F-for-O substitution in amorphous In-Zn oxide with 1 In to every 3 Zn, O site originally coordinated by three Zn (1.93, 1.96, 2.19 Å) and one In (2.17 Å) / r²SCAN (remark: a learned potential made the glass; not checked against measurements; one site in one model) / energy of the oxygen vacancy filling reaction with half a molecule of F₂ (defect charge 0 unfilled and +1 filled, Fermi level at the conduction band minimum, negative if favoured) -5.32 eV / energy of the oxygen vacancy filling reaction with half a molecule of F₂ (defect charge +2 unfilled and +1 filled, Fermi level at the conduction band minimum, negative if favoured) -4.21 eV
fluorine incorporated in place of oxygen in an amorphous oxide of In, Ga and Zn in the atomic ratio 2:1:1, oxygen site, original nearest neighbors: Ga 1.79 Å, Zn 1.93 Å, In 2.08 Å / DD-PBE0 (remark: a learned potential made the glass; not checked against measurements; one site in one model) / energy of the oxygen vacancy filling reaction with half a molecule of F₂ (defect charge 0 unfilled and +1 filled, Fermi level at the conduction band minimum, negative if favoured) -4.31 eV / energy of the oxygen vacancy filling reaction with half a molecule of F₂ (defect charge +2 unfilled and +1 filled, Fermi level at the conduction band minimum, negative if favoured) -5.34 eV
fluorine incorporated in place of oxygen in a low-density amorphous InGaZnO₄ network (mass density 5.53 g/cm³), 4-fold O site, pre-defect In–O distances 2.13/2.16/2.22/2.34 Å / HISS (remark: a learned potential made the glass; not checked against measurements; one site in one model) / energy of the oxygen vacancy filling reaction with half a molecule of F₂ (defect charge 0 unfilled and +1 filled, Fermi level at the conduction band minimum, negative if favoured) -4.15 eV / energy of the oxygen vacancy filling reaction with half a molecule of F₂ (defect charge +2 unfilled and +1 filled, Fermi level at the conduction band minimum, negative if favoured) -6.01 eV
N on O's site in amorphous In-Ga-Zn oxide (In:Ga:Zn = 1:2:1), at an O site originally bonded to Ga at 1.84 Å, Ga at 1.87 Å, Zn at 2.33 Å / HSE06 (remark: a learned potential made the glass; not checked against measurements, and a related check on crystals missed; one site in one model) / energy of the oxygen vacancy filling reaction with half a molecule of N₂ (defect charge 0 unfilled and -1 filled, Fermi level at the conduction band minimum, negative if favoured) 0.39 eV / energy of the oxygen vacancy filling reaction with half a molecule of N₂ (defect charge +2 unfilled and -1 filled, Fermi level at the conduction band minimum, negative if favoured) 0.26 eV
F-for-O substitution in amorphous Ga-Zn oxide with 2 Ga to every 1 Zn, at an O position whose bonds measured 1.83 and 1.94 Å to Ga and 2.09 Å to Zn before the defect was introduced / r²SCAN (remark: a learned potential made the glass; not checked against measurements; one site in one model) / energy of the oxygen vacancy filling reaction with half a molecule of F₂ (defect charge 0 unfilled and +1 filled, Fermi level at the conduction band minimum, negative if favoured) -4.41 eV / energy of the oxygen vacancy filling reaction with half a molecule of F₂ (defect charge +2 unfilled and +1 filled, Fermi level at the conduction band minimum, negative if favoured) -5.19 eV
fluorine incorporated in place of oxygen in an amorphous oxide of In, Ga and Zn in the atomic ratio 2:1:2, original local environment of the O site: 1 Zn at 1.88 Å, 1 Ga at 2.07 Å, 2 In at 2.16 and 2.34 Å / HISS (remark: a learned potential made the glass; not checked against measurements; one site in one model) / energy of the oxygen vacancy filling reaction with half a molecule of F₂ (defect charge 0 unfilled and +1 filled, Fermi level at the conduction band minimum, negative if favoured) -4.90 eV / energy of the oxygen vacancy filling reaction with half a molecule of F₂ (defect charge +2 unfilled and +1 filled, Fermi level at the conduction band minimum, negative if favoured) -4.58 eV
N-for-O substitution in amorphous Ga-Zn oxide with 1 Ga to every 1 Zn, at an O position whose bonds measured 1.83 and 1.84 Å to Ga and 1.98 Å to Zn before the defect was introduced / HISS (remark: a learned potential made the glass; not checked against measurements, and a related check on crystals missed; one site in one model) / energy of the oxygen vacancy filling reaction with half a molecule of N₂ (defect charge 0 unfilled and -1 filled, Fermi level at the conduction band minimum, negative if favoured) -1.64 eV / energy of the oxygen vacancy filling reaction with half a molecule of N₂ (defect charge +2 unfilled and -1 filled, Fermi level at the conduction band minimum, negative if favoured) -4.42 eV
N-for-O substitution in amorphous In-Ga oxide with 1 In to every 5 Ga, at the oxygen site whose three bonds to gallium measured 1.80, 1.85 and 1.95 Å before defect formation / HSE06 (relaxed in HSE06) (remark: a learned potential made the glass; not checked against measurements, and a related check on crystals missed; one site in one model) / energy of the oxygen vacancy filling reaction with half a molecule of N₂ (defect charge 0 unfilled and -1 filled, Fermi level at the conduction band minimum, negative if favoured) 0.27 eV / energy of the oxygen vacancy filling reaction with half a molecule of N₂ (defect charge +2 unfilled and -1 filled, Fermi level at the conduction band minimum, negative if favoured) -1.73 eV
F-for-O substitution in amorphous In-Ga oxide with 3 In to every 1 Ga, where the host O had one 1.85 Å bond to Ga and three bonds to In of 2.17, 2.31 and 2.32 Å / HISS (remark: a learned potential made the glass; not checked against measurements; one site in one model) / energy of the oxygen vacancy filling reaction with half a molecule of F₂ (defect charge 0 unfilled and +1 filled, Fermi level at the conduction band minimum, negative if favoured) -4.35 eV / energy of the oxygen vacancy filling reaction with half a molecule of F₂ (defect charge +2 unfilled and +1 filled, Fermi level at the conduction band minimum, negative if favoured) -5.05 eV
nitrogen incorporated in place of oxygen in an amorphous oxide of In, Ga and Zn in the atomic ratio 1:3:2, O position, pre-defect bond distances (Å): 1.79 (Ga), 1.94 (Zn), 2.10 (Zn), 2.41 (In) / DD-PBE0 (remark: a learned potential made the glass; not checked against measurements, and a related check on crystals missed; one site in one model) / energy of the oxygen vacancy filling reaction with half a molecule of N₂ (defect charge 0 unfilled and -1 filled, Fermi level at the conduction band minimum, negative if favoured) 0.54 eV / energy of the oxygen vacancy filling reaction with half a molecule of N₂ (defect charge +2 unfilled and -1 filled, Fermi level at the conduction band minimum, negative if favoured) -2.04 eV
F-for-O substitution in amorphous Ga-Zn oxide with 1 Ga to every 2 Zn, 4-fold O site, pre-defect Zn–O distances 1.95/1.97/2.00/2.02 Å / HSE06 (relaxed in HSE06) (remark: a learned potential made the glass; not checked against measurements; one site in one model) / energy of the oxygen vacancy filling reaction with half a molecule of F₂ (defect charge 0 unfilled and +1 filled, Fermi level at the conduction band minimum, negative if favoured) -4.39 eV / energy of the oxygen vacancy filling reaction with half a molecule of F₂ (defect charge +2 unfilled and +1 filled, Fermi level at the conduction band minimum, negative if favoured) -4.91 eV
Cl on O's site in amorphous In-Zn oxide (In:Zn = 1:2), at an O site originally bonded to Zn at 1.92 Å, Zn at 1.99 Å, Zn at 2.08 Å, In at 2.10 Å / HSE06 (relaxed in HSE06) (remark: a learned potential made the glass; not checked against measurements; one site in one model) / energy of the oxygen vacancy filling reaction with half a molecule of Cl₂ (defect charge 0 unfilled and +1 filled, Fermi level at the conduction band minimum, negative if favoured) -1.33 eV / energy of the oxygen vacancy filling reaction with half a molecule of Cl₂ (defect charge +2 unfilled and +1 filled, Fermi level at the conduction band minimum, negative if favoured) -1.09 eV
fluorine incorporated in place of oxygen in an amorphous oxide of In, Ga and Zn in the atomic ratio 3:1:2, at an O position whose bonds measured 1.93 and 1.94 Å to Zn and 2.05 Å to In before the defect was introduced / r²SCAN (remark: a learned potential made the glass; not checked against measurements; one site in one model) / energy of the oxygen vacancy filling reaction with half a molecule of F₂ (defect charge 0 unfilled and +1 filled, Fermi level at the conduction band minimum, negative if favoured) -4.67 eV / energy of the oxygen vacancy filling reaction with half a molecule of F₂ (defect charge +2 unfilled and +1 filled, Fermi level at the conduction band minimum, negative if favoured) -4.63 eV
N-for-O substitution in amorphous In-Ga oxide with 2 In to every 1 Ga, 4-fold O site, pre-defect In–O distances 2.14/2.16/2.20/2.38 Å / HSE06 (remark: a learned potential made the glass; not checked against measurements, and a related check on crystals missed; one site in one model) / energy of the oxygen vacancy filling reaction with half a molecule of N₂ (defect charge 0 unfilled and -1 filled, Fermi level at the conduction band minimum, negative if favoured) 0.59 eV / energy of the oxygen vacancy filling reaction with half a molecule of N₂ (defect charge +2 unfilled and -1 filled, Fermi level at the conduction band minimum, negative if favoured) 0.35 eV
fluorine incorporated in place of oxygen in an amorphous oxide of In, Ga and Zn in the atomic ratio 2:1:3, site: O, original bond lengths: O–Zn 1.94 and 1.97 Å, O–In 2.12 and 2.27 Å / r²SCAN (remark: a learned potential made the glass; not checked against measurements; one site in one model) / energy of the oxygen vacancy filling reaction with half a molecule of F₂ (defect charge 0 unfilled and +1 filled, Fermi level at the conduction band minimum, negative if favoured) -4.63 eV / energy of the oxygen vacancy filling reaction with half a molecule of F₂ (defect charge +2 unfilled and +1 filled, Fermi level at the conduction band minimum, negative if favoured) -3.86 eV
nitrogen incorporated in place of oxygen in an amorphous oxide of In, Ga and Zn in the atomic ratio 4:2:3, averaged over sites / HSE06 (relaxed in HSE06) (remark: a learned potential made the glass; not checked against measurements, and a related check on crystals missed; the sites that gave a value needn't be typical) / energy of the oxygen vacancy filling reaction with half a molecule of N₂ (defect charge +2 unfilled and -1 filled, Fermi level at the conduction band minimum, negative if favoured) 0.53 eV